{"formula": "3C-SiC", "case": "(111) in-plane biaxial strain of +1.5%", "xc": "PBE", "hole mass (harmonic mean over directions) [m_e]": 0.501, "energy relative to the unstrained cell [meV/atom]": 7.924, "mean in-plane stress, positive in tension [GPa]": 8.084, "measured": "unstrained SiC (3C, F-43m): hole mass 0.45 m_e"}
{"formula": "monoclinic WO3", "sg": "P21/c", "xc": "r2SCAN", "remark": "doubtful", "hole mass (harmonic mean over directions) [m_e]": 1.875}
{"formula": "HfZr2Si3C6", "sg": "P31m", "case": "in the HfTi2Si3C6 lattice", "xc": "PBE", "remark": "doubtful", "hole mass (harmonic mean over directions) [m_e]": 0.282}
{"formula": "In2GaAlN4", "sg": "Pm", "xc": "r2SCAN", "hole mass (harmonic mean over directions) [m_e]": 0.409}